Simulation summary

| formula | symmetry | system | theory | remark | result | expt. |
|---|---|---|---|---|---|---|
| LaNiAl4Ge2(10-10) surface | R-3m | film 5.9 angstroms in thickness | PET-OMat-S (machine-learned potential) | - | surface energy per unit area 1.20 J/m^2 | - |
| TeSe | P2_12_12_1 | - | DFT (r2SCAN) | doubtful: it includes the strain energy of another functional's geometry | heat of formation 0.12 eV/atom | - |
| BaZn5 | Cmcm | Zn-site Cd (CdZn) (site 2 of 3), site fraction 1/20 | DFT (r2SCAN) | - | substitution energy 0.25 eV | - |
| Ru3Rh5 | Pmm2 | - | MACE-MPA-0 (machine-learned potential) | - | bulk elastic modulus 300 GPa | - |
| Cd7Se5Te2 | I-4m2 | neutral vacant Cd site (VCd) (site 4 of 4), 28 atoms per supercell, pure elements as reference | DFT (PBEsol) | - | ΔEf 2.27 eV | - |
| HgZnTe2(110) surface | I-42d | film 6.7 angstroms in thickness | hybrid DFT (HSE06) | - | average nearest-neighbour interatomic distance 2.653 Å; film thickness measured between the outermost atomic centers 5.020 Å; separation of the closest pair of atoms 2.598 Å | - |
| W3Mo2Si10 | I4/mmm | - | optB88-vdW | - | average DOS within approximately ±0.4 eV of the Fermi level 0.126 states/eV per atom | - |
| Cu4Hg2Si2S4Te3Se | P1 | - | DFT (PBEsol) | - | heat of formation -0.25 eV/atom | - |
| Y3Zn2Ga | - | (110) film, about 8 Å thick, with In for the outermost Ga | DFT-LDA | - | average DOS within approximately ±0.2 eV of the Fermi level 0.824 states/eV per atom | - |
| Pt2NiCuAl2 | R3m | neutral interstitial H atom (H_i), 24 atoms per supercell | r2SCAN+SOC | - | average DOS within approximately ±0.4 eV of the Fermi level 0.490 states/eV per atom | - |
| XA-type Fe2CoSi(110) surface | - | film 7.8 angstroms in thickness | HISS | - | largest local magnetic moment (spin contribution) 3.215 μB | - |
| ScSeS(001) surface | C2/m | film 20.2 angstroms in thickness | WC | - | conduction band minimum below the vacuum level 4.58 eV | - |
| PdNi4In | F-43m | - | BEEF-vdW | doubtful: it includes the strain energy of another functional's geometry | heat of formation -0.06 eV/atom | - |
| Zr6CrN7 | R-3m | - | PBEsol+DMFT | - | maximum dynamically screened moment of a d shell in the paramagnetic state 2.432 μB; instantaneous d-shell moment (maximum over sites) 2.769 μB | - |
| V3Te2Se4 | Cm | - | DFT-LDA | doubtful: it includes the strain energy of another functional's geometry | enthalpy of mixing ΔH_mix from the C2/m end members VTe2 and VSe2 -2.492 meV/atom | - |
| Cu2ZnGeTe2Se2 | Fmm2 | - | DFT (r2SCAN) | - | ρ 5.757 g cm⁻³; average nearest-neighbour interatomic distance 2.465 Å; length of lattice vector a 8.175 Å; lattice parameter b 8.277 Å; length of lattice vector c 11.56 Å; mean interatomic distance between tellurium and its 4 nearest neighbouring atoms 2.582 Å | - |
| TbNi2B2C | I4/mmm | (100) surface, 3.5 Å film | DFT (PBEsol) | - | average nearest-neighbour interatomic distance 1.795 Å; film thickness measured between the outermost atomic centers 1.892 Å; separation of the closest pair of atoms 1.469 Å | - |
| Ti2FePtSb2 | I-42d | - | BEEF-vdW | doubtful | orientationally averaged effective hole mass (harmonic average) 0.700 mₑ | - |
| La2Co2O5 | C2/c | - | MACE-MPA-0 (machine-learned potential) | - | GH 35.52 GPa; Hill Young's modulus EH 95.91 GPa; highest phonon frequency at q = 0 for the cell used in the calculation 516.0 1/cm; Hill-averaged Poisson ratio 0.350; longitudinal wave velocity of the polycrystalline aggregate 4.884 km/s; polycrystalline transverse sound velocity 2.346 km/s | - |
| HfZrTi2N4 | R-3m | neutral interstitial H atom (H_i), 32 atoms per supercell | DFT (r2SCAN) | - | average DOS within approximately ±0.4 eV of the Fermi level 0.376 states/eV per atom | - |
| CoPt9Ni2 | P4/mmm | Ni-site Pd (PdNi), site fraction 1/8 | DFT (PBEsol) | - | average DOS within approximately ±0.4 eV of the Fermi level 1.384 states/eV per atom; spin polarisation of the electronic states near the Fermi level -29.90 %; net spin magnetic moment per cell 18.95 μB; largest local magnetic moment (spin contribution) 2.020 μB | - |
| PtAu | Cmmm | (100) surface, 8.3 Å film | hybrid DFT (HSE06) | - | calculated bandgap energy 0.00 eV | bulk Au0.5Pt0.5 (alloy): band gap 0 eV (metallic, no gap) |
| NbV5(10-10) surface | P-3m1 | film 3.7 angstroms in thickness | DFT (PBEsol) | - | surface energy per unit area 2.86 J/m^2 | - |
| SnZrBr6 | R-3 | Br-site S (SBr), site fraction 1/24 | DFT (r2SCAN) | - | length of lattice vector a 6.846 Å; length of lattice vector c 18.89 Å; average distance from the impurity site to the 2 nearest atoms 2.462 Å; volume change per atom -1.906 % | - |